DFT results

FeCoB2 [Amm2] | PBE | cell volume per atom 7.9 Å³ per atom
ordered PbS0.5Se0.5, 2D form, +2% in-plane biaxial strain | PBEsol (remark: doubtful) | E_vac − E_CBM 3.21 eV
In2GaSb3 [P3m1] | PBE | lowest optical phonon frequency at Γ (imaginary shown as negative) 29.21 cm^-1
rock salt LaAs [Fm-3m] | PBE | unit-cell parameter a 6.192 angstrom | volumetric mass density 5.981 g cm⁻³ | average distance from each atom to its closest neighbor 3.096 angstrom | shortest interatomic distance involving La 3.096 angstrom [measured: a = 6.125 Å (NaCl type)]
AlWN2 [R-3m] | PET-MAD-S 1.6 (machine-learned potential) | ΔEf -0.77 eV per atom
Ga2AlSbAs2 [P3m1] | MACE-MPA-0 (machine-learned potential) (remark: without LO-TO splitting) | top zone-centre optical mode 338 cm^-1
ordered Mg0.25Cd0.75Se0.5Te0.5 [P3m1] | SevenNet-0 (machine-learned potential) | Voigt–Reuss–Hill shear modulus 10.55 GPa | VRH Young's modulus 28.94 GPa | second-order elastic constant C11 50.50 GPa | second-order elastic constant C12 31.61 GPa | second-order elastic constant C13 28.62 GPa | second-order elastic constant C33 59.31 GPa
RuCoNiSi6 [P3m1], under uniaxial strain of +1% in the [11-20] direction | PBE | average Poisson strain -0.333 %
ScY2Al2N5 [R3m] | MS2 | directionally averaged hole effective mass (harmonic mean) 3.456 m0
V2STe2 [P-6m2], +3.6% shear deformation between [1-100] and [11-20] | PBEsol | total magnetic moment per atom 0.25 μB per atom
ordered W0.5Mo0.5O3 [P21/m] | rev-vdW-DF2 | unit-cell parameter a 3.840 angstrom | unit-cell edge length b 3.738 angstrom | lattice parameter c 14.20 angstrom | volumetric mass density 6.120 g cm⁻³ | average distance from each atom to its closest neighbor 1.788 angstrom | ∠(a, c) of the conventional cell 90.30 degrees
YbSnWO6 [P4mm], under 3 GPa | PBEsol | cell volume per atom 13.1 Å³ per atom